- ordered Hf0.5Ti0.5Al3 (P4/mmm, #123): SCAN average DOS within approximately ±0.2 eV of the Fermi level 0.521 states/eV per atom
- Zr2ZnC (R-3m, #166): vdW-DF3-opt1 formation energy -0.65 eV/atom
- ordered ZnSe0.5Te0.5 (P3m1, #156), at 0.5 GPa: PET-MAD-S 1.6+D3(BJ) (machine-learned potential) lowest optical phonon frequency at Γ (imaginary shown as negative) 29.49 1/cm
- AlPt5P (P4/mmm, #123): HSEsol average volume per atom 14.5 Å^3/atom
- Sr2AgAuPd2Si4 (C222): DFT (r2SCAN) lowest optical phonon frequency at Γ (imaginary shown as negative) 60.12 1/cm
- SrCu2Ga3 (P6/mmm, #191): DFT (PBEsol) lowest optical phonon frequency at Γ (imaginary shown as negative) 86.91 1/cm, phonon-limited in-plane resistivity ρab at 300 K 12.75 micro-ohm cm, phonon resistivity ρph parallel to c at T = 300 K 9.701 micro-ohm cm, e-ph coupling constant 0.365, 300 K electron mean free path 11.69 nm
- CuSc2O (R3m, #160): r2SCAN-L average volume per atom 14.6 Å^3/atom
- Li4OCl2 (I4/mmm): DFT (r2SCAN) (remark: without LO-TO splitting) top zone-centre optical mode 600 1/cm